With r2SCAN+rVV10, we obtain for SiGe8C7 (P3m1, No. 156) a theoretical density of 5.258 g/cc, a mean nearest-neighbour distance of 1.941 Å, a unit cell dimension a of 3.069 Å, a unit-cell edge length c of 26.84 Å and a ⟨dNN⟩ (Si site, 3-fold coordination) of 1.882 Å.

When BaMgSi (anti-PbFCl type, P4/nmm) is measured, the density is 3.76 g/cm³ (from cell volume, X-ray). Calculations on BaMgSi (P63/mmc, No. 194) with DFT-PBEsol yield a theoretical density of 3.616 g/cc, a mean nearest-neighbour distance of 2.991 Å, a unit cell dimension a of 4.702 Å, a unit-cell edge length c of 9.099 Å and a ⟨dNN⟩ (Mg site, 3-fold coordination) of 2.715 Å.